Calculated properties

Q: What does r2SCAN give for Al1 C2 Sn1 Ti4 (P6̄m2)?
A: The mean Bader basin volume (Ti) is 10.0 Å³, the mean Bader basin volume (Al) is 23.0 Å³, the mean Bader basin volume (Sn) is 25.3 Å³ and the mean Bader basin volume (C) is 13.4 Å³.

Q: What does HSE06 give for Ba1 Cu1 F7 In1 (C2/c)?
A: The theoretical band gap is 5.4 eV.

Task: estimate the r2SCAN result for Y4SiPS2 (P2/m).
Answer: absorption of a small sphere in water (400 to 700 nm) 15 μm²/μm³ and absorption of a small sphere in water (700 to 1350 nm) 12 μm²/μm³

Task: estimate the r2SCAN + SOC result for Ge2 Mg1 O6 Zn1 (C2/c).
Answer: r2SCAN gap with the coupling 3.22 eV

Task: estimate the HSE06 result for Ca1 Cl6 K1 Y1 (P3̄1c).
Answer: theoretical least direct gap 6.77 eV and theoretical band gap with spin-orbit coupling 6.71 eV

Q: What does r2SCAN give for Ba1 Ni2 Zn1 (Pmma)?
A: The absorption of a small sphere in water (400 to 700 nm) is 21 μm²/μm³ and the absorption of a small sphere in water (700 to 1350 nm) is 6.1 μm²/μm³.

Q: What does r2SCAN give for Cs3 Ga4 In5 (I4̄m2)?
A: The distance to the next valence band is 0.27 eV.

Q: What does r2SCAN give for AgIn(SeO4)2 (R-3)?
A: The mean electron mass is 0.39 m_e.

Q: What does r2SCAN give for Ni3Cu4Zn (C2/m)?
A: The largest spin moment within a sphere is 0.39 μB.

Task: estimate the r2SCAN result for Cr2Pu5S12 (C2/m).
Answer: theoretical least direct gap 0.13 eV and theoretical band gap with spin-orbit coupling 0.00 eV

Task: estimate the r2SCAN result for VW2Al (P42/mmc).
Answer: resistivity times mean free path along worst axis 33.8 ×10⁻¹⁶ Ω m²

Task: estimate the r2SCAN+U shifted to the HSE06 gap result for Cr1 Cs1 F6 Sr1 (Imma).
Answer: onset of direct absorption at 1 per μm 6.93 eV, theoretical onset above band gap 1.68 eV, onset of direct absorption at 10 per μm 8.12 eV, direct absorption at 589 nm 0.00 per μm and efficiency of an ideal solar cell 0.5 μm thick by direct absorption 0.0 %

Q: What does r2SCAN give for YHfPt2 (P21/m)?
A: The permittivity at 633 nm (ε1) is -2.9 and the permittivity at 633 nm (ε2) is 22.

Task: estimate the r2SCAN result for Ru1 Sn1 U1 (P6̄2m).
Answer: states at the Fermi level 0.55 per eV per atom

Task: estimate the r2SCAN result for Ge1 La4 Ni3 (Pmm2).
Answer: volume 24 Å³/atom

Q: What does r2SCAN give for YNb2Ru5B2 (Cmmm)?
A: The volume is 14 Å³/atom.